First-principles data

compound & case & theory & remark & ¹⁷O quadrupolar coupling constant C_Q [MHz] \\
\hline
a-InGaZnO4 obtained at a quenching rate of 270 K ps⁻¹ & O atom (bonded to 1 In, 1 Ga and 1 Zn at 1.78 to 2.16 Å), defect-free, quenched sample 2 & r2SCAN with semicore states & such values missed their lab check; a learned potential made the glass & 4.55 \\